According to r2SCAN+rVV10, the (01-18) facet of Rb3TlAt4 in R-3m has an ionisation energy of 5.3 eV.
At the r2SCAN+U level, the (11-20) surface of SrMnO2 in P3m1 shows an ionisation energy of 3.5 eV.
According to r2SCAN meta-GGA, the (010) facet of Cs2AuBi in P21/m has an ionisation energy of 1.5 eV.
According to r2SCAN meta-GGA, the (100) surface of CdPo in P42/mnm has an ionisation energy of 5.2 eV.
At the r2SCAN meta-GGA level, the (112) facet of HfZr3O8 in P-1 shows an ionisation energy of 6.8 eV.
At the r2SCAN+rVV10 level, the (001) facet of CuNb2Br2F12 in P-1 shows an ionisation energy of 7.7 eV.
At the r2SCAN+rVV10 level, the (2-11) facet of Na3MgTaO5 in P-1 shows an ionisation energy of 4.7 eV.
At the r2SCAN meta-GGA level, the (101) facet of CuZnGaS3 in P21 shows an ionisation energy of 5.4 eV.